{"compound": "Cs2AuF", "space_group": "Cmcm", "method": "PBEsol", "remark": "without LO-TO splitting", "highest Γ-point phonon frequency [cm^-1]": 203}
{"compound": "In2Al5As5Sb2", "space_group": "R3m", "method": "PBEsol", "remark": "without LO-TO splitting", "highest Γ-point phonon frequency [cm^-1]": 369}
{"compound": "LiBr2", "space_group": "P-1", "method": "PBEsol", "lowest optical phonon frequency at Γ (imaginary shown as negative) [cm^-1]": 35.56, "average high-frequency dielectric constant": 4.289, "isotropically averaged refractive index n(λ → ∞)": 2.071}
{"compound": "CaZnAl", "space_group": "P-62m", "method": "r2SCAN+SOC", "mean atomic volume [Å³/atom]": 21.2}
{"compound": "Na2PbGeS4", "space_group": "I-42m", "method": "r2SCAN", "mean atomic volume [Å³/atom]": 24.2}
{"compound": "ordered Ga0.75Al0.25N", "space_group": "Amm2", "method": "r2SCAN", "a-axis lattice constant [Å]": 3.163, "unit cell dimension b [Å]": 6.326, "unit-cell parameter c [Å]": 8.935, "density [g cm⁻³]": 5.427, "average nearest-neighbour interatomic distance [Å]": 1.918, "shortest Al nearest-neighbour distance [Å]": 1.894}
{"compound": "CsPb2F5", "space_group": "I4/mmm", "system": "-0.8% uniaxial strain along [100]", "method": "r2SCAN+rVV10+SOC", "energy difference ΔE with respect to the unstrained lattice [meV/atom]": 0.281, "longitudinal stress in uniaxial tension (+) or compression (−) [GPa]": -0.604}
{"compound": "Mg4SSeTe2", "space_group": "Cm", "method": "PBEsol", "electron effective mass m* [mₑ]": 0.20}
{"compound": "CdSnS2", "space_group": "P4/mmm", "method": "rev-vdW-DF2", "enthalpy of formation [eV per atom]": -0.59}
{"compound": "CsVI6", "space_group": "C2/m", "method": "TASK", "density of states N(E) averaged over approximately E_F ± 0.2 eV [states/eV per atom]": 0.779, "electron spin polarization in an energy window around E_F [%]": 50.37, "maximum local spin moment [Bohr magnetons]": 1.879}
{"compound": "K2ThSnS4", "space_group": "P2/m", "system": "on the lattice of Tl2ThSnS4", "method": "PBEsol", "remark": "without LO-TO splitting", "highest Γ-point phonon frequency [cm^-1]": 288}
{"compound": "Cu2HgGeS2Te2", "space_group": "Fmm2", "system": "-0.8% biaxial strain in the (010) plane", "method": "HSE06", "mean atomic volume [Å³/atom]": 24.2}